DFT results

Calculations on a Hf atom (bonded to 3 N and 5 C, and to O and F of the surface) of intact adsorbed HfCp(NMe2)3 on surface-fluorinated monoclinic HfO2(001) bearing 7.6 bridging fluorine atoms per square nanometer (coverage 0.95 × 10¹⁴ cm⁻²) with HSE06 ΔSCF on r2SCAN+rVV10 geometries (remark: not checked against measurements; one of several forms of this termination; the surface is metastable, as it has a lower form; less sure for a transition metal in a compound) yield a Hf 4f7/2 core-level shift relative to Hf bonded to 3 N and 5 C in gas-phase HfCp(NMe2)3 of 1.68 eV.